Task: estimate the DFT (r2SCAN) result for the 193Ir Mössbauer spectrum of Mg7Ir2Au2 [P-1].
Answer: Ir IS vs. Ir metal 0.92 mm/s

Q: What does DFT (r2SCAN) give for HfPt7Si2 [I4/mmm, #139]?
A: The electronic density of states N(EF) with SO coupling is 0.24 per eV per atom and the E_coh (SOC) is 6.05 eV/atom.